Computed values

Crystal & Symmetry & Case & Theory & Result \\
\hline
Ga3AlAs2Sb2 & Pmm2 & on the lattice of Ga3AlP2Sb2 & HSE06 & calculated lowest direct band-gap energy E$_{dir}$ 0.986 eV \\
Au$_{4}$MnHf & C2/m, monoclinic & sheared by +1.5% between the [010] and [100] axes & r2SCAN & lowest zone-centre optic mode frequency (negative when imaginary) 65.36 cm^-1 \\
MoMgN$_{2}$ & P6$_{3}$/mmc, hexagonal & -2% axial strain in the [0001] direction & HSE06 & calculated lowest direct band-gap energy E$_{dir}$ 2.311 eV \\
Sr3Ca3Ag4Zn2 & C2/m & - & r2SCAN & ρ 4.814 g cm⁻³; mean NN distance 3.269 angstrom; cell parameter a 10.67 angstrom; b lattice parameter 7.567 angstrom; cell length c 8.523 angstrom; lattice angle β of the conventional cell 108.7 ° \\
LaCd$_{4}$Ba & F$\bar{4}$3m, cubic & same cell size and shape as BaMg$_{4}$La & LAK & calculated band gap 0.00 eV \\
SnAu$_{2}$SSe$_{2}$ & Cmc2$_{1}$, orthorhombic & - & r²SCAN+D3(BJ)-ATM & calculated lowest direct band-gap energy E$_{dir}$ 1.300 eV \\
MoRh2Zn & Pmmm & - & HSE06 & incompressibility 236 GPa \\
Na2Hf2O5 & C2/m & +1.5% uniaxial strain along [100] & r²SCAN+D3(BJ) & average high-frequency dielectric constant 2.875; static refractive index n(0) averaged over directions 1.696 \\
Bi$_{2}$Ba$_{5}$OTe & P4/mmm, tetragonal & - & SCAN0 & calculated band gap 1.75 eV \\
CdKP & P6$_{3}$/mmc, hexagonal & - & PET-OMat-S (machine-learned potential) & elastic stiffness coefficient c$_{44}$ 11.82 GPa; ν (Hill average) 0.228; isotropic aggregate V$_{P}$ 3.916 km/s; S-wave velocity of the polycrystalline material 2.324 km/s; elastic Debye temperature θ$_{D}$ 249.6 K \\
Ga$_{2}$ZrGe & I4/mmm, tetragonal & - & PBEsol & N(E) within ~0.2 eV of E$_{F}$ 0.518 states/eV per atom; average electron speed at the Fermi level 5.064 10⁵ m/s; shear modulus (VRH average) 50.53 GPa; aggregate Young's modulus Y (VRH) 131.0 GPa; elastic stiffness coefficient c$_{11}$ 186.5 GPa; elastic stiffness coefficient c$_{12}$ 101.8 GPa \\
B1 RaSe & - & - & PBEsol & heat of formation -1.91 eV per atom \\
Mn$_{3}$Nb$_{2}$Ta & P4/mmm, tetragonal & - & PET-OMat-S (machine-learned potential) & heat of formation -0.19 eV per atom \\
AgAuSn4 & P4/mmm & - & PET-OMat-S (machine-learned potential) & shear modulus (VRH average) 4.44 GPa; aggregate Young's modulus Y (VRH) 12.93 GPa; elastic stiffness coefficient c$_{11}$ 58.20 GPa; elastic stiffness coefficient c$_{12}$ 51.24 GPa; elastic stiffness coefficient c$_{13}$ 46.00 GPa; elastic stiffness coefficient c$_{33}$ 59.90 GPa \\
PdPtHf$_{4}$ & P4/mmm, tetragonal & - & TM & volume 18.9 Å3/atom \\
HfTiSn2C4 & P3m1 & -3% biaxial strain in the (11-20) plane & HSE06 & calculated band gap 1.78 eV \\